DFT results

low-density a-InGaZnO<sub>4</sub> model with ρ = 5.24 g·cm⁻³, O atom (neighbours Ga at 1.83 Å (which has 4 O), Zn at 1.90 Å (3 O), In at 2.08 Å (6 O); 2.93 Å from the defect) at an O vacancy (charge 0; the missing O was bonded to 2 Ga and 2 Zn; nearest metals Ga at 1.5 Å, Ga at 1.6 Å, Zn at 2.5 Å, Zn at 3.3 Å and Zn at 3.6 Å), 1 eV broadening, energy scale calibrated to ZnO's measured peak
functional: LAK with a full core hole on r²SCAN geometries
remark: such values missed their lab check; a learned potential made the glass
O K-edge absorption onset at a cross section of 0.25 Mb: 531.71 eV
center of gravity of the O K-edge absorption from 528 to 548 eV: 538.60 eV
O K-edge NEXAFS peak position (1st of 2): 534.2 eV
O K-edge absorption peak energy (2nd of 2 peaks): 538.0 eV

clean (10-10) surface of GaN, I atom (bonded to Si, and to Ga of the surface; one of 2 alike) of intact adsorbed SiH2I2, coverage 1.01 per nm²
functional: r²SCAN on r²SCAN+rVV10 geometries
remark: at best metastable, as a reacted form is lower
I Bader charge (ground state): -0.49 e
final-state partial charge on I from Bader analysis, including the charge of the core hole: 0.09 e
extra electrons in the adsorbate's Bader volumes with the core hole relative to the ground state (overestimate of charge transfer): 0.22